A (001) slab of SbTe$_{2}$I [Pmma, orthorhombic] (17.0 Å thick layer) was studied in PBEsol, where its DOS within ~0.2 eV of E$_{F}$ equals 0.253 states/eV per atom. Within r2SCAN, a (10$\bar{1}$0) slab of Hf$_{2}$ZrCN$_{2}$ [P$\bar{3}$m1, trigonal] (5.6 Å thick layer) is found to have a DOS within ~0.2 eV of E$_{F}$ of 0.417 states/eV per atom. Within r2SCAN, a (311) surface slab of rhodium metal (roughly 11 Å in thickness, outermost Rh sites occupied by Co) (remark: doubtful) is found to have a DOS within ~0.2 eV of E$_{F}$ of 1.242 states/eV per atom. Within PBEsol, the (100) surface of PdNiGe2 [Pmn21] (3.5 Å film) is found to have a DOS within ~0.2 eV of E$_{F}$ of 0.586 states/eV per atom. A (100) surface slab of iridium dioxide (roughly 11 Å in thickness, outermost O sites occupied by Se) was studied in PBEsol, where its DOS within ~0.2 eV of E$_{F}$ equals 0.674 states/eV per atom. A (100) slab of CeFeCoGe$_{2}$ [I$\bar{4}$m2, tetragonal] (8.0 Å thick layer) was studied in PBE (remark: doubtful), where its DOS within ~0.2 eV of E$_{F}$ equals 1.028 states/eV per atom. silver gallium oxide [P3m1, trigonal] was studied in WC (remark: doubtful), where its DOS within ~0.2 eV of E$_{F}$ equals 0.198 states/eV per atom. Within PBEsol, the (11-20) surface of HfN [P63mc] (6.9 Å film) is found to have a DOS within ~0.2 eV of E$_{F}$ of 0.467 states/eV per atom.